Calculated properties

A Zn atom (neighbours O at 1.94, 1.97, 2.00 and 2.45 Å; H at 1.66 Å; nearest metal Zn at 2.68 Å; 1.66 Å from the defect) at interstitial H (charge 0; as H on metal; nearest metals Zn at 1.7 Å, In at 2.2 Å, Zn at 2.3 Å, In at 2.6 Å and Zn at 2.9 Å) in amorphous In-Zn oxide (In:Zn = 1:1) was studied in HSE06 on r2SCAN geometries (remark: a learned potential made the glass; the structure isn't a minimum in HSE06; this form is never the stable one in HSE06), where its spin-up minus spin-down s-electron count in the atomic PAW sphere equals -0.005 electrons, its α minus β p-electron population in the atom's PAW sphere equals 0.011 electrons and its d-orbital spin population in the atom's PAW sphere equals 0.074 electrons. Within r2SCAN, an O atom (neighbours Ga at 1.86 Å (which has 3 O), Ga at 1.89 Å (4 O), Ga at 2.05 Å (5 O); 1.7 Å from the defect) at an O vacancy (charge +1; the missing O was bonded to 3 Ga; nearest metals Ga at 1.7 Å, Ga at 1.7 Å, Ga at 1.8 Å, Ga at 3.7 Å and Ga at 3.7 Å) in Ga2O3 (amorphous) (remark: a learned potential made the glass; this form is never the stable one in HSE06) is found to have a spin-up minus spin-down s-electron count in the atomic PAW sphere of 0.008 electrons and an α minus β p-electron population in the atom's PAW sphere of 0.076 electrons. An In atom (neighbours O at 2.07, 2.09, 2.14, 2.25 and 2.29 Å; nearest metal Ga at 3.02 Å; 5.42 Å from the defect) at an O vacancy (charge +1; the missing O was bonded to 2 In, 1 Ga and 1 Zn; nearest metals Ga at 1.8 Å, Zn at 1.9 Å, In at 2.7 Å, In at 2.7 Å and Zn at 3.3 Å) in amorphous InGaZnO_x (In/Ga/Zn molar ratio 2/1/2) was studied in r2SCAN (remark: a learned potential made the glass; this form is never the stable one in HSE06), where its spin-up minus spin-down s-electron count in the atomic PAW sphere equals 0.001 electrons, its α minus β p-electron population in the atom's PAW sphere equals 0.000 electrons and its d-orbital spin population in the atom's PAW sphere equals 0.000 electrons. Within HSE06 on r2SCAN geometries, an In atom (neighbours O at 2.03, 2.08, 2.13, 2.18 and 2.30 Å; nearest metal Ga at 2.95 Å; 4.71 Å from the defect) at an O vacancy (charge +1; the missing O was bonded to 1 In, 1 Ga and 1 Zn; nearest metals Ga at 1.7 Å, In at 2.0 Å, Zn at 2.3 Å, In at 3.2 Å and Zn at 3.4 Å) in amorphous In-Ga-Zn oxide (In:Ga:Zn = 4:2:3) (remark: a learned potential made the glass; this form is never the stable one in HSE06) is found to have a spin-up minus spin-down s-electron count in the atomic PAW sphere of 0.001 electrons, an α minus β p-electron population in the atom's PAW sphere of 0.002 electrons and a d-orbital spin population in the atom's PAW sphere of 0.001 electrons.